## alpha-aluminum(III) oxide, F incorporated on the O sublattice adjacent to F incorporated on the O sublattice (F_O–F_O), charge state -2
r2SCAN results
remark: such values missed their lab check
initial-state O 1s binding-energy shift from the perfect crystal (one atom 4.1 Å from the defect's centre): -1.61 eV
initial-state O 1s binding-energy shift from the perfect crystal (one atom 4.8 Å from the defect's centre): -1.09 eV

## the reaction HCOOH* → HCOO* + H* on Mo(110) precovered with 1.7 PhEt per nm², 1.75 nm² cell, PhEt: ethylbenzene
harmonic transition-state theory on RPBE//rev-vdW-DF2 results
remark: the search may have missed a lower arrangement of the layer; any barrier to entering the layer is left out
log10 of the reaction probability per collision from the gas (300 °C, if the layer doesn't block it): -5.4

## the reaction Al(C2H5)3* → Al(C2H5)2* + C2H5* on Al/Ni-terminated NiAl(110)
harmonic transition-state theory on RPBE//rev-vdW-DF2 results
remark: the reactant is unbound in this method, so this means little
log10 of the forward rate constant in s⁻¹ (200 °C): 10.6
log10 of the forward rate constant in s⁻¹ (300 °C): 11.1
log10 of the forward rate constant in s⁻¹ (400 °C): 11.4

## water-induced Si–Si bond scission in the Si(SiH₃)₂(OH)-SiH₃ cluster model of silicon in aqueous solution, in neat water with 2 additional explicit waters, direct route without adduct formation
ωB97M-V/C-PCM//B3LYP-D4 results
remark: this method missed its lab check
Gibbs energy barrier at 25 °C (largest rise from the reactants or any minimum reached first): 129.0 kJ/mol
log10 of the Eyring rate per bond in s⁻¹ (25 °C, in pure water): -9.8

## NiSi growth by thermal ALD (Ni(C3H5)(C5H5) → Si₃H₈) on NiSi(111) with mixed Ni/Si termination, doses: 10 Pa for 2 s then 100 Pa for 10 s, with 5 s purges
a mean-field microkinetic model on RPBE//rev-vdW-DF2 (worse than guessing on published processes) results
remark: this model missed its lab check; the model has no sink for the precursor's carbon, so any that stays limits growth; no growth of NiSi; that may be false, as this functional puts deposition too far uphill; not yet steady
net Ni growth per cycle (100 °C): 0.00 atoms/nm²
net Si growth per cycle (100 °C): 0.0062 atoms/nm²

## an O vacancy in a stack of orthorhombic Hf0.5Zr0.5O2 between TiN(111) electrodes with 5.6 more O per nm², 7.1 Å from the electrode's outer plane at interface 1, in the orthorhombic Hf0.5Zr0.5O2, at a site bonded to 2 Hf + 1 Zr, 6.3×10¹³ per cm²
LAK results
remark: one site in one model; not checked against measurements
formation energy at the electrode's Fermi level (against O2 molecules): 6.18 eV
scavenging energy to move this site's O into the electrode (negative if favourable) (between the electrode's inner atoms): 7.65 eV
scavenging energy to move this site's O into the electrode (negative if favourable) (in a vacancy of N that the electrode already has): 1.34 eV
energy to move this site's O to the nearer interface (negative if favourable): 1.64 eV

## hexagonal niobium(III) nitride (space group #187), diffusion of interstitial H
RPBE on rescaled r2SCAN geometries results
remark: not checked against measurements
migration barrier for diffusion in three dimensions (without zero-point energy): 2.08 eV
migration barrier for diffusion in three dimensions (with zero-point energy from r2SCAN): 2.08 eV

## β-trisilicon tetranitride, Ir interstitial (Irᵢ), total magnetic moment 1 μB for q = 0 and 0 μB for q = -1
HSE06 results
remark: such values missed their lab check
emission width at 0 K (electron capture at charge 0): 0.47 eV